First-principles data

r²SCAN+U+rVV10 predicts that albertiniite (FeSO$_{3}$·3H$_{2}$O) has a per-atom electron population of the occupied O(2p) states of 5.0 and a centre of gravity of the occupied O 2p states with respect to the top of the valence band of -5.26 eV.

r²SCAN gives SmV$_{2}$O$_{6}$(IO$_{3}$) (Pbcm) a per-atom electron population of the occupied Sm(5d) states of 1.1, a centre of gravity of the occupied Sm 5d states with respect to the top of the valence band of -3.01 eV, a per-atom electron population of the occupied V(3d) states of 2.9, a centre of gravity of the occupied V 3d states with respect to the top of the valence band of -3.23 eV, a per-atom electron population of the occupied I(5p) states of 2.2 and a centre of gravity of the occupied I 5p states with respect to the top of the valence band of -4.95 eV.

r²SCAN gives Ti$_{4}$Cr$_{2}$Si$_{5}$ (Ibam) a per-atom electron population of the occupied Ti(3d) states of 3.1, an E$_{F}$-referenced center of mass of the occupied Ti 3d partial DOS of -1.95 eV, a per-atom electron population of the occupied Cr(3d) states of 5.3, an E$_{F}$-referenced center of mass of the occupied Cr 3d partial DOS of -2.34 eV, a per-atom electron population of the occupied Si(3p) states of 3.0 and an E$_{F}$-referenced center of mass of the occupied Si 3p partial DOS of -3.71 eV.

r²SCAN predicts that Nb$_{4}$Co$_{2}$In$_{5}$ (P2/m) has a per-atom electron population of the occupied In(5p) states of 2.1 and an E$_{F}$-referenced center of mass of the occupied In 5p partial DOS of -3.38 eV.

r²SCAN+rVV10 gives GaAl2Te3 (C2/m) a per-atom electron population of the occupied Te(5p) states of 4.3 and a centre of gravity of the occupied Te 5p states with respect to the top of the valence band of -2.68 eV.

r²SCAN+rVV10 gives Ba$_{5}$GeO$_{4}$Br$_{6}$ (C2/c) a per-atom electron population of the occupied Ba(5p) states of 6.0, a centre of gravity of the occupied Ba 5p states with respect to the top of the valence band of -10.76 eV, a per-atom electron population of the occupied Ge(4s) states of 0.5, a centre of gravity of the occupied Ge 4s states with respect to the top of the valence band of -5.68 eV, a per-atom electron population of the occupied Ge(4p) states of 1.0 and a centre of gravity of the occupied Ge 4p states with respect to the top of the valence band of -2.94 eV.

r²SCAN gives Sr$_{2}$Fe$_{2}$P$_{2}$N (C2/m) a per-atom electron population of the occupied Fe(3d) states of 6.6, a centre of gravity of the occupied Fe 3d states with respect to the top of the valence band of -3.08 eV, a per-atom electron population of the occupied P(3p) states of 4.4, a centre of gravity of the occupied P 3p states with respect to the top of the valence band of -2.99 eV, a per-atom electron population of the occupied N(2p) states of 4.5 and a centre of gravity of the occupied N 2p states with respect to the top of the valence band of -3.56 eV.

r²SCAN gives PtGa (P6$_{3}$/mmc) a per-atom electron population of the occupied Pt(5d) states of 9.0, an E$_{F}$-referenced center of mass of the occupied Pt 5d partial DOS of -3.69 eV, a per-atom electron population of the occupied Ga(4s) states of 1.2, an E$_{F}$-referenced center of mass of the occupied Ga 4s partial DOS of -6.76 eV, a per-atom electron population of the occupied Ga(4p) states of 1.9 and an E$_{F}$-referenced center of mass of the occupied Ga 4p partial DOS of -4.12 eV.

r²SCAN predicts that Tl2AgF6 (P42/mnm) has a per-atom electron population of the occupied Tl(6s) states of 1.0, an E$_{F}$-referenced center of mass of the occupied Tl 6s partial DOS of -5.60 eV, a per-atom electron population of the occupied Tl(6p) states of 0.5, an E$_{F}$-referenced center of mass of the occupied Tl 6p partial DOS of -5.52 eV, a per-atom electron population of the occupied Ag(4d) states of 9.9 and an E$_{F}$-referenced center of mass of the occupied Ag 4d partial DOS of -1.86 eV.

r²SCAN predicts that Sr$_{2}$Ir$_{3}$Ge$_{5}$ (Ibam) has a per-atom electron population of the occupied Ir(5d) states of 8.2, an E$_{F}$-referenced center of mass of the occupied Ir 5d partial DOS of -2.97 eV, a per-atom electron population of the occupied Ge(4s) states of 1.5, an E$_{F}$-referenced center of mass of the occupied Ge 4s partial DOS of -8.99 eV, a per-atom electron population of the occupied Ge(4p) states of 2.9 and an E$_{F}$-referenced center of mass of the occupied Ge 4p partial DOS of -3.64 eV.

r²SCAN gives Mg$_{2}$InSn$_{2}$ (Cmmm) a per-atom electron population of the occupied In(5s) states of 1.4, an E$_{F}$-referenced center of mass of the occupied In 5s partial DOS of -5.32 eV, a per-atom electron population of the occupied In(5p) states of 2.4, an E$_{F}$-referenced center of mass of the occupied In 5p partial DOS of -2.96 eV, a per-atom electron population of the occupied Sn(5s) states of 1.6 and an E$_{F}$-referenced center of mass of the occupied Sn 5s partial DOS of -7.18 eV.

r²SCAN predicts that Sc3Zn2In3 (P-62m) has a per-atom electron population of the occupied In(5p) states of 2.6 and an E$_{F}$-referenced center of mass of the occupied In 5p partial DOS of -2.77 eV.

r²SCAN gives YNi$_{2}$Ga$_{2}$ (I4/mmm) a per-atom electron population of the occupied Ga(4p) states of 2.5 and an E$_{F}$-referenced center of mass of the occupied Ga 4p partial DOS of -2.87 eV.

r²SCAN predicts that Sc$_{4}$AgAu$_{5}$ (P4/mmm) has a per-atom electron population of the occupied Sc(3d) states of 1.9, an E$_{F}$-referenced center of mass of the occupied Sc 3d partial DOS of -2.54 eV, a per-atom electron population of the occupied Ag(4d) states of 9.8, an E$_{F}$-referenced center of mass of the occupied Ag 4d partial DOS of -4.79 eV, a per-atom electron population of the occupied Au(5d) states of 9.6 and an E$_{F}$-referenced center of mass of the occupied Au 5d partial DOS of -5.10 eV.

r²SCAN+rVV10 gives Cs4US5 (I4, no. 79) a per-atom electron population of the occupied Cs(5p) states of 6.0, a centre of gravity of the occupied Cs 5p states with respect to the top of the valence band of -7.83 eV, a per-atom electron population of the occupied U(6d) states of 2.9, a per-atom electron population of the occupied U(5f) states of 2.7, a centre of gravity of the occupied U 5f states with respect to the top of the valence band of -1.02 eV and a per-atom electron population of the occupied S(3p) states of 4.7.

r²SCAN+U+rVV10 gives Fe$_{2}$HCl$_{6}$ (P-1) a per-atom electron population of the occupied Fe(3d) states of 6.0, a centre of gravity of the occupied Fe 3d states with respect to the top of the valence band of -4.65 eV, a per-atom electron population of the occupied H(1s) states of 0.4, a centre of gravity of the occupied H 1s states with respect to the top of the valence band of -6.41 eV, a per-atom electron population of the occupied Cl(3p) states of 5.5 and a centre of gravity of the occupied Cl 3p states with respect to the top of the valence band of -2.54 eV.

r²SCAN gives LaZnGa$_{4}$ (Cmcm) a per-atom electron population of the occupied Ga(4s) states of 1.2, an E$_{F}$-referenced center of mass of the occupied Ga 4s partial DOS of -6.04 eV, a per-atom electron population of the occupied Ga(4p) states of 2.0 and an E$_{F}$-referenced center of mass of the occupied Ga 4p partial DOS of -3.44 eV.

r²SCAN+rVV10 predicts that C$_{18}$H$_{14}$BrN (P1) has a per-atom electron population of the occupied Br(4p) states of 5.0 and a centre of gravity of the occupied Br 4p states with respect to the top of the valence band of -2.53 eV.

r²SCAN gives Hf$_{3}$Ti$_{3}$GaSb$_{2}$ (P-62m) a per-atom electron population of the occupied Ga(4p) states of 2.7, an E$_{F}$-referenced center of mass of the occupied Ga 4p partial DOS of -2.39 eV, a per-atom electron population of the occupied Sb(5s) states of 1.4, an E$_{F}$-referenced center of mass of the occupied Sb 5s partial DOS of -10.63 eV, a per-atom electron population of the occupied Sb(5p) states of 3.7 and an E$_{F}$-referenced center of mass of the occupied Sb 5p partial DOS of -3.94 eV.

r²SCAN gives MnRh$_{5}$In$_{4}$ (P4/mmm) a per-atom electron population of the occupied Mn(3d) states of 5.4, an E$_{F}$-referenced center of mass of the occupied Mn 3d partial DOS of -2.74 eV, a per-atom electron population of the occupied Rh(4d) states of 8.5, an E$_{F}$-referenced center of mass of the occupied Rh 4d partial DOS of -2.54 eV, a per-atom electron population of the occupied In(5s) states of 1.0 and an E$_{F}$-referenced center of mass of the occupied In 5s partial DOS of -7.00 eV.

r²SCAN gives ordered Mg$_{2}$In$_{1.5}$Ga$_{1.5}$ (I-43d) a per-atom electron population of the occupied Ga(4p) states of 2.7 and an E$_{F}$-referenced center of mass of the occupied Ga 4p partial DOS of -3.21 eV.

r²SCAN+rVV10 predicts that Ba$_{6}$Sb$_{2}$AsTe (P2$_{1}$/c) has a per-atom electron population of the occupied Ba(5p) states of 6.0, an E$_{F}$-referenced center of mass of the occupied Ba 5p partial DOS of -14.52 eV, a per-atom electron population of the occupied Sb(5s) states of 1.8, an E$_{F}$-referenced center of mass of the occupied Sb 5s partial DOS of -8.73 eV, a per-atom electron population of the occupied Sb(5p) states of 4.9 and an E$_{F}$-referenced center of mass of the occupied Sb 5p partial DOS of -1.89 eV.

r²SCAN+rVV10 gives C12H7F4I2NO (P-1) a per-atom electron population of the occupied C(2p) states of 2.6, a centre of gravity of the occupied C 2p states with respect to the top of the valence band of -5.22 eV, a per-atom electron population of the occupied H(1s) states of 0.7, a centre of gravity of the occupied H 1s states with respect to the top of the valence band of -5.59 eV, a per-atom electron population of the occupied O(2p) states of 4.6 and a centre of gravity of the occupied O 2p states with respect to the top of the valence band of -2.44 eV.

r²SCAN predicts that V3RuRh2 (Cmmm) has a per-atom electron population of the occupied V(3d) states of 3.8, an E$_{F}$-referenced center of mass of the occupied V 3d partial DOS of -2.13 eV, a per-atom electron population of the occupied Ru(4d) states of 7.3, an E$_{F}$-referenced center of mass of the occupied Ru 4d partial DOS of -2.95 eV, a per-atom electron population of the occupied Rh(4d) states of 8.3 and an E$_{F}$-referenced center of mass of the occupied Rh 4d partial DOS of -3.26 eV.

r²SCAN gives TaMoC (P4/nmm) a per-atom electron population of the occupied Ta(5d) states of 3.7, a per-atom electron population of the occupied Mo(4d) states of 5.2, an E$_{F}$-referenced center of mass of the occupied Mo 4d partial DOS of -2.76 eV, a per-atom electron population of the occupied C(2p) states of 3.3 and an E$_{F}$-referenced center of mass of the occupied C 2p partial DOS of -4.95 eV.

r²SCAN gives V$_{3}$MoAl (P-1) a per-atom electron population of the occupied V(3d) states of 3.9, an E$_{F}$-referenced center of mass of the occupied V 3d partial DOS of -1.51 eV, a per-atom electron population of the occupied Mo(4d) states of 5.4, an E$_{F}$-referenced center of mass of the occupied Mo 4d partial DOS of -2.46 eV, a per-atom electron population of the occupied Al(3p) states of 2.4 and an E$_{F}$-referenced center of mass of the occupied Al 3p partial DOS of -3.24 eV.

r²SCAN gives AgNbMoO$_{6}$ (P-31c) a per-atom electron population of the occupied Ag(4d) states of 9.8, a centre of gravity of the occupied Ag 4d states with respect to the top of the valence band of -1.57 eV, a per-atom electron population of the occupied Nb(4d) states of 2.5, a centre of gravity of the occupied Nb 4d states with respect to the top of the valence band of -5.11 eV, a per-atom electron population of the occupied Mo(4d) states of 3.3 and a centre of gravity of the occupied Mo 4d states with respect to the top of the valence band of -5.61 eV.

r²SCAN+rVV10 predicts that Th$_{4}$OsRhTe$_{2}$ (P2/m) has a per-atom electron population of the occupied Th(6d) states of 2.6, an E$_{F}$-referenced center of mass of the occupied Th 6d partial DOS of -2.75 eV, a per-atom electron population of the occupied Th(5f) states of 0.6, an E$_{F}$-referenced center of mass of the occupied Th 5f partial DOS of -2.24 eV, a per-atom electron population of the occupied Os(5d) states of 7.0 and an E$_{F}$-referenced center of mass of the occupied Os 5d partial DOS of -2.53 eV.

r²SCAN gives β-K2SO4-type Tl$_{2}$SeO$_{4}$ a per-atom electron population of the occupied O(2p) states of 4.8 and a centre of gravity of the occupied O 2p states with respect to the top of the valence band of -2.37 eV.

r²SCAN+U gives Ba$_{4}$Fe$_{3}$MoO$_{12}$ (P4/mmm) a per-atom electron population of the occupied O(2p) states of 5.1 and a centre of gravity of the occupied O 2p states with respect to the top of the valence band of -2.40 eV.

r²SCAN gives SrSiP2 (I-42d) a per-atom electron population of the occupied Si(3p) states of 2.5, a per-atom electron population of the occupied P(3p) states of 4.2 and a centre of gravity of the occupied P 3p states with respect to the top of the valence band of -2.69 eV.

r²SCAN+rVV10 gives SbF$_{3}$ (P4/nmm) a per-atom electron population of the occupied Sb(5s) states of 1.7, a centre of gravity of the occupied Sb 5s states with respect to the top of the valence band of -5.89 eV, a per-atom electron population of the occupied Sb(5p) states of 1.1, a centre of gravity of the occupied Sb 5p states with respect to the top of the valence band of -4.72 eV, a per-atom electron population of the occupied F(2p) states of 5.6 and a centre of gravity of the occupied F 2p states with respect to the top of the valence band of -4.38 eV.